Calculated properties

- a-GaZnO (Ga:Zn = 1:5), Zn atom (bonded to 4 O; 3.91 Å from the defect) at an O vacancy holding one H (charge +1; as H on metal; the missing O was bonded to 4 Zn; nearest metals Zn at 1.6 Å, Zn at 2.0 Å, Zn at 2.1 Å, Zn at 2.9 Å and Zn at 3.5 Å): r²SCAN (remark: not checked against measurements; a learned potential made the glass; without the cell's charged background, about 0.2 eV higher per unit of positive charge; with the core hole its sign may differ) initial-state Zn 1s binding-energy shift (relative to its element's mean in the defect-free film) 0.05 eV, initial-state Zn 1s binding-energy shift (relative to the same atom without the defect) 0.17 eV
- amorphous SiO₂ (OH/Si = 1/6, modeled as Si₃₆O₇₅H₆), reaction Si-OH + H2S → Si-SH + H2O of one molecule with one Si-OH bond, mean from a sample of 3 typical bonds: r²SCAN+rVV10 (remark: barely checked against measurements; the glass is a bond-switching model; probably about 0.2 eV too low, to judge by coupled cluster on molecules; at some sites a higher saddle may lie on the way) transition-state energy (relative to the free gas and the empty glass) 1.50 eV, activation barrier (from the molecule's lowest state beside the bond) 1.92 eV
- missing O atom near the interface of noncrystalline SiO₂ with the β-Ga₂O₃(2̄01) surface, 2.9 Å into the β-Ga2O3 from interface 1, total charge +1, reaction: H in the O vacancy → the vacancy + H on a nearby anion: HISS (remark: one path at one site in one model; not checked against measurements) forward barrier 2.29 eV, reverse barrier 1.58 eV, reaction energy (final less initial state) 0.71 eV
- α-Al₂O₃ (0001) (hydroxylated, bridging OH: 15.3 nm⁻²), C atom (in C10H14IrO4; bonded to 3 H and C; C-C 1.50 Å; one of 2 alike) of the adsorbed product of the step O-H* + Ir(acac)3 → O-Ir(acac)2* + Hacac, adsorption density 0.73 nm⁻²: PBEsol ΔSCF on r²SCAN+rVV10 geometries (remark: not checked against measurements; the product may have lower forms) core-level C 1s binding-energy shift (relative to C bonded to 3 H and C in gaseous Ir(acac)3) -0.99 eV
- 6-cation-layer rutile (P42/mnm) TiO₂(100) slab in vacuum, 2 by 2 cell, each surface having taken up 5 HF for every 54 Å²: LDA on r²SCAN+rVV10 geometries (remark: not checked against measurements; these methods wrongly put other TiO2 phases below rutile) energy relative to the bulk rutile (P42/mnm) phase and free HF at 0 K -340.5 meV per cation
- bare TiN (100) substrate, B atom (in B2H5; bonded to 4 H and B) of the adsorbed product of the step B2H6 → H* + B2H5* (B2H6 dissociates at its B-H bond), adsorption density 0.86 nm⁻²: r²SCAN on r²SCAN+rVV10 geometries (remark: the product may have lower forms) Bader charge of B (ground state) 1.78 e, Bader charge of B (with the core hole, counting its charge) -0.26 e, adsorbate's gain of Bader electrons with the core hole (which overstates the charge transfer) 0.83
- (101)-oriented α-cristobalite SiO₂ with 4.9 single surface silanol groups per square nanometer, etch step (*NH)SiF(CH3)2 + HF(g) + NH3(g) → *NH2 + NH3(g) + SiF2(CH3)2(g) (HF breaking the last Si-N back bond, with NH3 as the proton's relay), cell area 1.63 nm²: transition-state theory on r²SCAN+rVV10 (remark: this method missed its lab check on barriers; a higher saddle may lie on the way; a proton is already shared or passed in the adsorbed state; the products lie above the transition state) log10 of the rate constant of crossing the barrier in s⁻¹ (from the adsorbed state, 25 °C) 2.9, log10 of the rate constant of crossing the barrier in s⁻¹ (from the adsorbed state, 250 °C) 7.6, log10 of the rate constant of crossing the barrier in s⁻¹ (from the adsorbed state, 600 °C) 10.1
- Os (P6₃/mmc), freestanding 0.69-nm-thick (112̄0)-oriented thin film, at 300 K, for charge transport in the [0001] direction in a slab of 5 atomic planes: RPBE on rescaled r²SCAN geometries (remark: not checked against measurements) ratio to the bulk's conductivity (at the same constant relaxation time) 0.431
- amorphous In-Ga oxide (In:Ga = 1:5), O atom (bonded to 1 In and 2 Ga; 3.56 Å from the defect) at an O vacancy (charge +2; the missing O was bonded to 3 Ga; nearest metals Ga at 2.1 Å, Ga at 2.4 Å, Ga at 3.0 Å, Ga at 3.1 Å and Ga at 3.6 Å): LAK on r²SCAN geometries (remark: such values missed their lab check; a learned potential made the glass; includes a lasting rearrangement of the glass; the sign means little, as η is near 1) quadrupole coupling C_Q of ¹⁷O -4.47 MHz
- Al(CH₃)F adsorbed on the Rh(100) surface: optB88-vdW//rev-vdW-DF2 (remark: the same calculation in rev-vdW-DF2 missed its lab check) formation energy (against Al(s), CH4(g), HF(g) and H2(g)) -2.77 eV
- NbC (Fm3̄m), bound N–vacancy pair, with the vacancy on the Nb site,: r²SCAN+rVV10 on rescaled r²SCAN geometries (remark: not checked against measurements) log10 of the vacancies per host atom needed to trap half of the N (100 °C) -51.6, log10 of the vacancies per host atom needed to trap half of the N (400 °C) -28.7, log10 of the vacancies per host atom needed to trap half of the N (800 °C) -18.1
- O interstitial near the amorphous SiO₂/amorphous InGaZnO₄ interface, 4.7 Å into the amorphous InGaZnO4 from interface 1, bonded to 1 Ga + 1 In + 1 O at charge +2, bonded to 2 Ga + 2 In at charge -2, Fermi level at the VBM of amorphous InGaZnO4, against O2 molecules: HISS (remark: one site in one model; its depth differs with its charge; not checked against measurements) formation energy (charge +2) -1.75 eV, formation energy (charge +1) -0.22 eV
- bare tetragonal SrTiO3(001), TiO2-ended, ordered monolayer of the phosphonic acid C6H7O3P (R-PO(OH)2 → RPO3H* + H*, R = phenyl, H* on a surface anion), 3.3 molecules/nm², 1 per cell: optB88-vdW on rev-vdW-DF2 geometries (remark: not checked against measurements) reaction energy per molecule (from the uncoated surface and the gas, negative if favourable) -3.60 eV
- zinc-blende GaAs (F-43m), Be on Ga's site next to a vacancy of As, net spin 1 μB at charge -1 and 0 μB at charge -2: DD-r²SCAN (remark: one charge is never the lowest (negative U); the pair isn't bound at some charges) transition level above valence band (-1/-2) 1.10 eV, transition level below conduction band (-1/-2) 0.25 eV
- gaseous IrCl(PF3)2, name: chlorobis(trifluorophosphine)iridium: G0W0@ωB97X-D3(BJ)//ωB97X-D3(BJ) (remark: not checked against measurements) binding energy of occupied level 7 (counted from the highest, with levels of like energy grouped) 13.2 eV, binding energy of occupied level 8 (counted from the highest, with levels of like energy grouped) 14.9 eV, binding energy of occupied level 9 (counted from the highest, with levels of like energy grouped) 15.7 eV, binding energy of occupied level 10 (counted from the highest, with levels of like energy grouped) 16.5 eV, binding energy of occupied level 11 (counted from the highest, with levels of like energy grouped) 17.0 eV, binding energy of occupied level 12 (counted from the highest, with levels of like energy grouped) 18.2 eV
- substitutional Ga on an Hf site near the amorphous HfO₂/amorphous InGaZn₄O₇ interface, 1.0 Å into the amorphous HfO2 from interface 1, at a site bonded to 7 O, Fermi level at the VBM of amorphous InGaZn4O7, against α-Ga and hcp Hf: HISS (remark: one site in one model; includes a wider rearrangement of the stack; not converged with the cell's size; a hybrid's energy for a metal is a doubtful reference; not checked against measurements) formation energy (charge +1) 5.31 eV
- nitrided SiO2 on the polar faces of 4H-SiC, Si atom (bonded to 4 O at 1.59 to 1.66 Å; 2.4 Å from the defect's centre; 3.1 Å into the amorphous SiO2 from the interface at the C face (000-1) of 4H-SiC) at an O vacancy (charge +1; spin moment 1 μB; 5.4 Å into the amorphous SiO2 from the interface at the C face (000-1) of 4H-SiC) in a stack: PBEsol ΔSCF on HSE06 geometries (remark: atoms' shifts narrowly missed their lab check; one small model of the interface; the mean of any spin-split line; the carrier is trapped on other atoms nearby; the frozen core made Si's shifts 12% too large in test molecules) core-level Si 2p binding-energy shift (relative to the same atom without the defect) 0.06 eV
- pre-reaction complex of the gas-phase protolysis AlCl₃ + PH₃ → Al(PH₂)Cl₂ + HCl, multiplicity = 1: PW6B95-D3(BJ)//ωB97X-D3(BJ) (remark: not checked against measurements) enthalpy at 298 K relative to the separated reactants -78.5 kJ/mol
- single Bi atom adsorbed on monolayer 1T-SnS₂: transition-state theory on rev-vdW-DF2 (remark: the same calculation in r2SCAN+rVV10 missed its lab check on barriers; the prefactor is assumed, and may be tenfold off) rate per path of hopping in the easiest direction (25 °C) 250000 s⁻¹, rate per path of hopping in the easiest direction (100 °C) 9.4e+06 s⁻¹, rate per path of hopping in the easiest direction (250 °C) 6.6e+08 s⁻¹, rate per path of hopping in the easiest direction (400 °C) 7.4e+09 s⁻¹
- the product complex of the gas-phase abstraction Nb(CH3O)5 + NH2 → Nb(CH3O)4(HCHO) + NH3, doublet: PW6B95-D3(BJ)//ωB97X-D3(BJ) (remark: not checked against measurements) enthalpy at 298 K relative to the separated reactants -122.3 kJ/mol
- a shorted capacitor of polar (Pca21) Hf0.5Zr0.5O2 (001) between W(110) electrodes, 8 cation planes thick, ordered alloy, bcc W strained to fit the film, abrupt single-domain model, polarization counted from cubic fluorite, with 1 O added for each outermost cation at its top interface, at the top electrode: TASK on r²SCAN+rVV10 geometries (remark: the same calculation in r2SCAN+rVV10 missed its lab check; includes any change in the interface's bonding) change in the electron barrier on polarization switching (pointing away from the electrode minus toward it) 0.73 eV
- amorphous In-Ga oxide (In:Ga = 3:1), O atom (bonded to 2 In and 1 Ga; 3.41 Å from the defect) at two interstitial H from a split H2 (charge 0; as one H on metal and a hydroxyl; the metals nearest to either H are In at 1.9 Å, In at 2.4 Å, Ga at 2.4 Å, In at 2.5 Å and In at 2.9 Å): HSE06 on r²SCAN geometries (remark: such values missed their lab check; a learned potential made the glass) quadrupole coupling C_Q of ¹⁷O 5.21 MHz
- isolated Ti adatom on Al(110): transition-state theory on r²SCAN+rVV10 (remark: this method missed its lab check on barriers; the adatom is metastable, as it's lower once it enters or rearranges the surface) rate per path of hopping in the second easiest direction (25 °C) 8.3e-18 s⁻¹, rate per path of hopping in the second easiest direction (100 °C) 8.6e-12 s⁻¹, rate per path of hopping in the second easiest direction (250 °C) 6.2e-05 s⁻¹, rate per path of hopping in the second easiest direction (400 °C) 0.39 s⁻¹
- hydroxylated monoclinic (1̄11) HfO₂ with surface densities of 2.3 × 10¹⁴ cm⁻² terminal OH, 2.3 × 10¹⁴ cm⁻² bridging OH and 2.3 × 10¹⁴ cm⁻² H₂O, surface Hf atom (bonded to 6 O, and to N of the adsorbate; 1.9 Å below the adsorbate-free surface's top heavy atom) beside reacted Sn(NMe2)4 (turned into C8H25N4Sn (with H from the slab, on Hf and O)), adsorption density 0.76 nm⁻²: PBEsol ΔSCF on r²SCAN+rVV10 geometries (remark: its lab check passed, but had no case like this; other products may be lower; less sure for a transition metal in a compound) core-level Hf 4f7/2 binding-energy shift (relative to the substrate's own line) 0.04 eV